formula  space group  case  functional  remark  result  expt.
MgCuLa  P-62m  -  optB86b-vdW  -  E_form 0.04 eV per atom  -
LiCuInAlTe2S2  P1  -  r²SCAN  -  V/N 24.8 Å^3/atom  -
HfCu2Ba2Se3S2  #12  -  WC  doubtful: it includes the strain energy of another functional's geometry  mixing energy relative to Ba2Cu2HfS5 and Ba2Cu2HfSe5 in the C2/m structure 3.190 meV/atom  -
Cs2Cd2SnTe4  C2/m  -  LDA  -  V/N 34.5 Å^3/atom  -
HgAg2GeTe4  #121  +1.5% biaxial (100) strain at constant perpendicular cell length  rev-vdW-DF2  -  energy difference ΔE with respect to the unstrained lattice 3.746 meV/atom; average in-plane stress (σ_xx + σ_yy)/2 (tensile > 0) 1.148 GPa  -
Al4YSr  #216  -1% (110) biaxial strain  PET-OMAD-S (machine-learned potential)  without LO-TO splitting  highest-frequency Γ mode without LO–TO splitting 349 cm⁻¹  -
InFe2Y3  #123  -  HSE06  doubtful: it relaxed to a cell whose proportions differ from the given one's by over 8%  electronic DOS in a window of about ±0.2 eV centered on the Fermi energy 0.394 states/eV per atom; spin polarisation near the Fermi level 12.07 %; highest spin moment of any atom 3.446 μB  -
Sn4VTa3  #38  -  r²SCAN  -  electronic DOS in a window of about ±0.4 eV centered on the Fermi energy 0.702 states/eV per atom; highest phonon frequency at q = 0 for the cell used in the calculation 215.7 cm⁻¹; mixing energy relative to VSn and TaSn in the I4/mmm structure 18.60 meV/atom  -
Al2AgLiTe2Se2  #5  -  BEEF-vdW  -  E_form -0.67 eV per atom  -
CaPdAu6  I4/mmm  -  PET-MAD-S 1.6 (machine-learned potential)  -  E_form -0.32 eV per atom  -
Mg2PtAg  P4/mmm  -  PBEsol  -  mean magnitude of the group velocity on the Fermi surface 8.723 10⁵ m/s; modulus of rigidity (Hill average) 30.61 GPa; Young's modulus (Voigt–Reuss–Hill average) 83.41 GPa; elastic tensor component C11 179.4 GPa; elastic tensor component C12 31.58 GPa; elastic tensor component C13 94.69 GPa  -
BaCoF6  R-3m  -  WC  -  electronic DOS in a window of about ±0.2 eV centered on the Fermi energy 0.827 states/eV per atom; spin polarisation near the Fermi level -99.93 %; highest spin moment of any atom 0.763 μB  -
NiNb  #123  at the lattice parameters of NbPt  mBEEF  -  magnetization M 0.14 Bohr magnetons per atom  -
2H-SiC  -  +1.5% (11-20) biaxial strain  r²SCAN  -  theoretical band gap 2.55 eV  unstrained SiC (2H, P63mc): band gap = 3.2 eV
MnBi2CuO6  #12  -  PET-OMat-S (machine-learned potential)  not the ground state  V/N 12.7 Å^3/atom  -
ordered TiNiCuIn0.5Al0.5  #115  -  HSE06  -  V/N 13.7 Å^3/atom  -
Zr2P2O  #12  -3% (100) biaxial strain  LDA  doubtful: the result may owe much to the strain of another method's geometry  electronic DOS in a window of about ±0.2 eV centered on the Fermi energy 0.172 states/eV per atom  -
CaBi2O6  P-31m  +1% biaxial strain in the (0001) plane  MACE-MPA-0 (machine-learned potential)  -  energy difference ΔE with respect to the unstrained lattice 2.143 meV/atom; average in-plane stress (σ_xx + σ_yy)/2 (tensile > 0) 2.201 GPa  -
SrMg2Y  Fm-3m  -  HSE06  -  E_form -0.03 eV per atom  -
InSr3O  #221  -  HSE06  -  theoretical band gap 0.00 eV  -
MgSrO2  #152  -  HSE06  -  theoretical band gap 4.81 eV  -
W2ZrO8  #12  -  rVV10  -  b lattice parameter 5.986 angstrom; crystal density 5.513 g/cm³; nearest-neighbor distance averaged over all atoms 1.816 angstrom; conventional unit cell angle β 90.07 deg  W2ZrO8 (cubic, P213): density = 5210 kg/m³
ordered Hf0.25Zr0.75Au2  #71  -  PET-OMAD-S (machine-learned potential)  -  compression modulus 156 GPa  -
ordered Mg0.25Cd0.25Hg0.5Se  #121  uniaxial strain ∥ [100]: -0.8%  PBE0  -  lowest ω_opt(Γ) (< 0 if imaginary) 26.33 cm⁻¹  -